Within RPBE on rescaled r²SCAN geometries, interstitial F in Ti2N (space group P42/mnm) (under 1 bar each of HF and H2, if no compound forms) (remark: not checked against measurements) is found to have a log₁₀ solubility of F (F/host atomic ratio) at 100 °C of -12.6, a log₁₀ solubility of F (F/host atomic ratio) at 400 °C of -9.0 and a log₁₀ solubility of F (F/host atomic ratio) at 800 °C of -7.2.

Within LC-ωPBE-D3(BJ)/SMD//B3LYP-D4 with no outer waters, the reaction [MoO2(OH)2(H2O)] + C6H6O3 ⇌ [MoO2(C6H5O3)(OH)(H2O)] + H2O in aqueous solution (ligand, in any protonation state: maltolate) (remark: not checked against measurements, and ωB97M-V/SMD's mean absolute error on binding constants is 8.1 log units) is found to have a decadic logarithm of K_eq at 25 °C of 5.9.